PBEsol run on Mo1 V3 in Immm (remark: without LO-TO splitting) finished: highest-frequency Γ mode without LO–TO splitting = 294 1/cm
HSE06+D3(BJ) run on Ta3W3S6SbTe5 in Cm, far pair (remark: doubtful: it includes the strain energy of another functional's geometry) finished: defect–defect interaction energy (negative if attractive) = 0.455 eV
r2SCAN+SOC run on C2 Hf8 N3 in C2/m, neutral carbon vacancy defect (Vac(C)), 26-site supercell finished: N(E) within ~0.4 eV of E_F = 0.445 states/eV per atom
WC run on F4 Li1 V1 in Cmmm finished: polycrystalline P-wave velocity = 5.680 km/s, speed of sound (shear waves, polycrystal) = 3.201 km/s, Debye temperature from elastic constants = 478.3 K
r2SCAN run on Ga2 Sb1 Sr5 in Fmmm, neutral antimony antisite on the gallium site (Sb(Ga)), 32-site supercell finished: N(E) within ~0.4 eV of E_F = 0.726 states/eV per atom
PBEsol+DMFT run on Ni7 Zn1 in Fm-3m, neutral nickel vacancy defect (Vac(Ni)) (next to 10 Ni and 2 Zn), 32-site supercell finished: highest long-lived on-site d-electron moment in the paramagnetic (PM) phase = 0.287 μB, largest instantaneous d-electron local moment = 1.041 μB
r2SCAN run on Si4 Sr5, (010) surface slab, approximately 7 Å thick finished: computed band gap = 0.00 eV
PBEsol+SOC run on L21 ErAu2In finished: net magnetic moment μ = 0.60 μB/atom
MS0 run on Ba8Rh3Ag in R-3m, neutral Ba interstitial, 24-atom cell, from the pure elements (remark: doubtful: it includes the strain energy of another functional's geometry) finished: E_f = 0.97 eV
PBEsol+DMFT run on Cu2 In1 O4 in I41/a finished: highest long-lived on-site d-electron moment in the paramagnetic (PM) phase = 0.327 μB, largest instantaneous d-electron local moment = 0.862 μB
PET-MAD-S 1.6 (machine-learned potential) run on Co1 Ga1 Zr1 in P-62m, (10-10) surface plane, thickness t = 19.8 Å finished: surface energy = 2.05 J/m2
LDA run on ordered HfSe1.4Te0.6 in P3m1, tin at the hafnium position (Sn(Hf)) (site 5 of 5), 1 in every 15 substituted finished: N(E) within ~0.4 eV of E_F = 0.247 states/eV per atom